Simulation summary

[MS0] CaRh6As4 in P-6m2, No. 187, point defect P(As) (9-fold site), 1 in 12: density of states within about 0.4 eV of the Fermi energy = 0.447 states/eV per atom
[r2SCAN] HfTi4Mo3Si8 in Pmm2: density of states within about 0.4 eV of the Fermi energy = 0.500 states/eV per atom